First-principles data

We ran DFT-r2SCAN on Pt₁₂Pd₃Fe (P4/mmm) and found that its DOS(E_F) (with SOC) is 1.27 per eV per atom.
When Rh3In2Sn2 (R-3m) is calculated with DFT-r2SCAN, the DOS(E_F) (with SOC) is 0.25 per eV per atom.
When IrRh₄La₇ (Cm) is calculated with DFT-r2SCAN, the DOS(E_F) (with SOC) is 0.60 per eV per atom and the cohesion energy calculated with SO coupling is 5.23 eV per atom.
When Pd2Au8In (C2/m) is calculated with DFT-r2SCAN, the DOS(E_F) (with SOC) is 0.35 per eV per atom.